Computed values

Crystal & Space group & Case & Theory & Remark & Result \\
\hline
Nb3WO8 & P2/m & -2% (001) biaxial strain & DFT-PBE & - & V/N 11.6 A^3/atom \\
Pb2CeWS6 & P4/mmm & - & DFT-r2SCAN & doubtful & net magnetic moment μ 0.03 μB/atom \\